Calculated properties

an O vacancy with one H inside, in amorphous InSnO (cation ratio In:Sn = 5:1) (site mean) was studied in DFT-HSE06 (remark: a learned potential made the glass; not checked against measurements), where its reaction energy (eV/H) for vacancy filling from gaseous H2, empty q = 0, filled q = +1, Fermi level pinned at the CBM, negative = favorable equals -0.93 eV and its reaction energy (eV/H) for vacancy filling from gaseous H2, empty q = +2, filled q = +1, Fermi level pinned at the CBM, negative = favorable equals 0.40 eV.